r²SCAN+rVV10 gives the (310) surface of Sc$_{3}$SbO [Pm$\bar{3}$m] a surface energy σ of 1.0 J m⁻².
DFT-HSE06 predicts that Sc$_{2}$SiS [R$\bar{3}$m] (temperature: 300) has a four-phonon scattering fraction for heat-carrying phonons at 300 K (BTE, HSE06) of 9.0 % and a MFP below which phonons contribute 50% of κ$_{lat}$ at 300 K (HSE06, BTE) of 22.8 nm.